{"formula": "cubic Pd2CuSn", "sg": "Fm-3m", "xc": "AM05", "remark": "doubtful: it includes the strain energy of another functional's geometry", "formation energy from the elements [eV/atom]": -0.4}
{"formula": "cubic Rb2LiAsF6", "sg": "Fm-3m", "case": "-1.2% [001] uniaxial strain", "xc": "PET-OMat-S+D3(BJ) (machine-learned potential)", "E_strain [meV atom⁻¹]": 0.202, "uniaxial normal stress (compression negative) [GPa]": -0.363}
{"formula": "orthorhombic TlAuSe", "sg": "Cmcm", "xc": "BEEF-vdW", "volume per atom [Å3/atom]": 32}
{"formula": "orthorhombic ScGa", "sg": "Pnma", "case": "constrained to the ScSi lattice", "xc": "r2SCAN-L", "DOS within ~0.2 eV of E_F [states/eV per atom]": 0.730}